electron-induced dipolar dissociation of gaseous BH(NH$_2$) into BH⁺ and NH$_2$⁻ by PBE0-D3(BJ)//ωB97X-D3(BJ) (remark: not checked against measurements) → thermodynamic threshold energy at 0 K 14.32 eV
gas-phase dissociative electron attachment e⁻ + C3F8 → i-C3F7 + F⁻, parent molecule: octafluoropropane by ωB97M-V//ωB97X-D3(BJ) (remark: not checked against measurements) → thermodynamic threshold energy at 0 K 1.66 eV
gas-phase ion-pair formation e⁻ + Ru(allyl)I(CO) → RuI(CO)⁻ + allyl⁺ + e⁻ by PBE0-D3(BJ)//ωB97X-D3(BJ) (remark: not checked against measurements) → thermodynamic threshold energy at 0 K 8.81 eV
H⁻ production by DEA to gas-phase C$_3$H$_6$ with CH$_3$CHCH as the neutral fragment, parent molecule: propene by PBE0-D3(BJ)//ωB97X-D3(BJ) (remark: not checked against measurements) → thermodynamic threshold energy at 0 K 4.00 eV
gas-phase dissociative electron attachment e⁻ + RhCp(CO) → Rh(CO)⁻ + Cp by ωB97M-V//ωB97X-D3(BJ) (remark: not checked against measurements; a ground state's spin is unsure) → thermodynamic threshold energy at 0 K 1.99 eV
gas-phase dissociative ionization e⁻ + HfF2(NMe2)2 → HfF2(NMe2)⁺ + NMe2 + 2 e⁻ by B2GP-PLYP-D3(BJ)//ωB97X-D3(BJ) (remark: not checked against measurements) → thermodynamic threshold energy at 0 K 10.91 eV
gas-phase dissociative ionization e⁻ + InCl2(SMe) → InCl2 + SMe⁺ + 2 e⁻ by PBE0-D3(BJ)//ωB97X-D3(BJ) (remark: not checked against measurements) → thermodynamic threshold energy at 0 K 11.82 eV
gas-phase dissociative ionization e⁻ + YCp2 → YCp + Cp⁺ + 2 e⁻ by r2SCAN-D4//ωB97X-D3(BJ) (remark: not checked against measurements; a ground state's spin is unsure) → thermodynamic threshold energy at 0 K 12.66 eV
gas-phase dissociative electron attachment e⁻ + Mg(NMe2)2 → Mg(NMe2)⁻ + NMe2 by PBE0-D3(BJ)//ωB97X-D3(BJ) (remark: not checked against measurements) → thermodynamic threshold energy at 0 K 1.49 eV
the gas-phase dissociative ionization e⁻ + GeCl2(NMe3) → GeCl(NMe3)⁺ + Cl + 2 e⁻ by r2SCAN-D4//ωB97X-D3(BJ) (remark: not checked against measurements) → thermodynamic threshold energy at 0 K 10.23 eV
the gas-phase dissociative ionization e⁻ + GeClBr → GeCl + Br⁺ + 2 e⁻ by PBE0-D3(BJ)//ωB97X-D3(BJ) (remark: not checked against measurements) → thermodynamic threshold energy at 0 K 15.25 eV
the gas-phase ion-pair formation e⁻ + HfF(NH2) → Hf(NH2)⁺ + F⁻ + e⁻ by B2GP-PLYP-D3(BJ)//ωB97X-D3(BJ) (remark: not checked against measurements; the spin-orbit correction may lower a closed shell slightly too much) → thermodynamic threshold energy at 0 K 9.80 eV
gas-phase dissociative ionization e⁻ + Mo(NtBu)Br2 → Mo(NtBu)Br + Br⁺ + 2 e⁻ by PBE0-D3(BJ)//ωB97X-D3(BJ) (remark: not checked against measurements) → thermodynamic threshold energy at 0 K 15.39 eV
dissociative ionization of gaseous AlH$_2$(OSiH$_3$) by electron impact to give AlH$_2$, rearranged SiH$_3$O⁺ and 2 outgoing electrons by r2SCAN-D4//ωB97X-D3(BJ) (remark: not checked against measurements) → thermodynamic threshold energy at 0 K 11.94 eV
the gas-phase dissociative ionization e⁻ + Mo(CO)2(PMe3) → Mo(CO)2 + PMe3⁺ + 2 e⁻ by B2GP-PLYP-D3(BJ)//ωB97X-D3(BJ) (remark: not checked against measurements; a ground state's spin is unsure) → thermodynamic threshold energy at 0 K 10.50 eV
the gas-phase dissociative ionization e⁻ + Hdmamp → (CH3)2NCHC(CH3)2OH⁺ + H + 2 e⁻, parent molecule: 1-dimethylamino-2-methyl-2-propanol by B2GP-PLYP-D3(BJ)//ωB97X-D3(BJ) (remark: this method's mean absolute error is over its lab check's limit) → thermodynamic threshold energy at 0 K 8.93 eV